r2SCAN predicts that PrPdZn in P6̄2m (remark: without LO-TO splitting) has a top zone-centre optical mode of 160 cm-1.